Simulation summary

* TiNbO$_{4}$(100) slab (Pmma), slab thickness = 7.8 Å: DFT-r2SCAN (remark: doubtful) electron work function 3.94 eV
* VRh$_{3}$ (P6$_{3}$/mmc): DFT-PBEsol DOS within ~0.2 eV of E$_{F}$ 0.621 states/eV per atom
* RbTlS (C2/m), neutral Rb vacancy, 36-atom cell: r²SCAN+D3(BJ) calculated max. energy gap near E$_{F}$ 1.869 eV, calculated ε(lowest unoccupied) − ε(highest occupied) 0.000 eV
* RaSr$_{2}$F$_{6}$(100) slab (I4/mmm), slab thickness = 8.4 Å: DFT-PBEsol electron affinity χ 1.01 eV